First-principles data

B3LYP run on PbGe4SSe4 (R3m) (remark: doubtful) finished: computed smallest direct gap = 0.811 eV
r2SCAN run on K2PbSnP2 (P3m1, no. 156) (remark: without LO-TO splitting) finished: highest zone-center phonon frequency = 301 cm-1
HSE06 run on ScInN2 (R-3m), at 15 GPa finished: computed band gap = 3.11 eV
MACE-MPA-0 (machine-learned potential) run on HfZrCo4 (F-43m, no. 216) finished: volume = 13.7 Å³/atom